## Cu2CdSiSe4 [Pmn21]
DFT (r2SCAN) results
Frohlich binding (hole): 14 meV
Frohlich binding (electron): 6 meV

## Zr₂O(PO₄)₂ [Cmce]
DFT (r2SCAN) results
Frohlich binding (hole): 473 meV
Frohlich binding (electron): 378 meV

## ordered Mg₀.₅Cd₀.₅Te [Pmn2₁]
DFT (r2SCAN) results
Frohlich binding (hole): 25 meV
Frohlich binding (electron): 12 meV

## alpha-SrSiO₃ [C2/c]
DFT (r2SCAN) results
Frohlich binding (hole): 733 meV
Frohlich binding (electron): 148 meV

## Na₂BeGeCl₆ [R3]
DFT (r2SCAN) results
Frohlich binding (hole): 320 meV
Frohlich binding (electron): 158 meV

## Hf₃SnO₈ [P2]
DFT (r2SCAN) results
Frohlich binding (hole): 393 meV
Frohlich binding (electron): 196 meV

## CuAl3As2Se2 [P-4m2]
DFT (r2SCAN) results
Frohlich binding (hole): 20 meV
Frohlich binding (electron): 17 meV

## Sr2CaO3 [P-3m1]
DFT (r2SCAN) results
Frohlich binding (hole): 262 meV
Frohlich binding (electron): 153 meV

## La3Cu3Sb4 [I-43d]
DFT (r2SCAN) results
Frohlich binding (hole): 4 meV
Frohlich binding (electron): 2 meV

## ordered Hf₀.₇₅Zr₀.₂₅O₂ [P-1]
DFT (r2SCAN) results
Frohlich binding (hole): 282 meV
Frohlich binding (electron): 234 meV

## Tb₂SnS₅ [Pbam]
DFT (r2SCAN) results
Frohlich binding (hole): 41 meV
Frohlich binding (electron): 21 meV

## Ba2Zn2AsPO [Cm]
DFT (r2SCAN) results
Frohlich binding (hole): 43 meV
Frohlich binding (electron): 33 meV

## chalcopyrite ZnSnAs₂ [I-42d]
DFT (r2SCAN) results
Frohlich binding (hole): 4 meV
Frohlich binding (electron): 1 meV

## CdSO₄ [Cmcm]
DFT (r2SCAN) results
Frohlich binding (hole): 255 meV
Frohlich binding (electron): 132 meV

## Ti₃O₃N₂ [Cmcm]
DFT (r2SCAN) results
Frohlich binding (hole): 113 meV
Frohlich binding (electron): 138 meV

## NiAs-type BaO [P63/mmc]
DFT (r2SCAN) results
Frohlich binding (hole): 164 meV
Frohlich binding (electron): 124 meV